DFT results

We ran r²SCAN on B_Si-Si_N in β-Si3N4 [P6_3/m] (remark: B_Si–Si_N(-2) can rearrange into a lower defect; B_Si–Si_N can rearrange into a lower defect) and found that its metastable (−/2−) charge transition level above the VBM is 3.06 eV.
When P_Te-H_i in sphalerite ZnTe is calculated with r²SCAN, the metastable (−/2−) charge transition level above the VBM is 0.92 eV.
We ran r²SCAN on S_O-O_i in monoclinic HfO2 and found that its metastable (−/2−) charge transition level above the VBM is 1.89 eV.
We ran HSE on P_Si-Ti_Hf in HfSiO4 [I4_1/amd] and found that its metastable (3−/4−) charge transition level above the VBM is 7.09 eV and its metastable (3−/4−) charge transition level below the CBM is 0.15 eV.
We ran HSE on F_O-Sb_Ge in rutile GeO2 and found that its metastable (2+/+) charge transition level above the VBM is 3.45 eV, its metastable (2+/+) charge transition level below the CBM is 0.29 eV, its metastable (+/0) charge transition level above the VBM is 3.20 eV and its metastable (+/0) charge transition level below the CBM is 0.54 eV.
We ran PBE0 on Al_La-Al_La in A-La2O3 (remark: some electrons of Al_La–Al_La(-2) may be the host's own) and found that its metastable (−/2−) charge transition level above the VBM is 5.12 eV.
We ran r²SCAN on O_N-O_N in Si2N2O [Cmc2_1] (remark: the host may rearrange around O_N–O_N(0)) and found that its metastable (+/0) charge transition level above the VBM is 2.11 eV.
When Ge_In-N_O in bixbyite In2O3 [Ia-3] is calculated with r²SCAN (remark: the host may rearrange around Ge_In–N_O(+5); Ge_In–N_O(+5) may not be converged), the metastable (5+/4+) charge transition level above the VBM is -0.23 eV.